DFT results

At the r2SCAN level, a Ga atom (bonded to 5 O; 3.98 Å from the defect) at interstitial H (charge +1; as a hydroxyl; nearest metals Ga at 2.4 Å, Ga at 2.5 Å, Ga at 2.9 Å, In at 3.0 Å and Ga at 3.1 Å) in amorphous In-Ga-O with In:Ga = 1:5 (remark: not checked against measurements; a learned potential made the glass; includes a lasting rearrangement of the glass; without the cell's charged background, about 0.2 eV higher per unit of positive charge; with the core hole its sign may differ) shows a Ga 1s binding energy shift in the initial-state approximation, relative to the Ga mean in the pristine film of -0.04 eV and a Ga 1s BE shift (initial state only, same atom, defective minus pristine) of -0.01 eV.